DFT results

compound	symmetry	theory	rms displacement at 298 K (Sb, a) [Å]	rms displacement at 298 K (Sb, b) [Å]	rms displacement at 298 K (Sb, c) [Å]	rms displacement at 298 K (N, a) [Å]	rms displacement at 298 K (N, b) [Å]	rms displacement at 298 K (N, c) [Å]
Ba2 N1 Sb1 Zn1	P21/m	r²SCAN+rVV10	0.096	0.090	0.114	0.100	0.116	0.139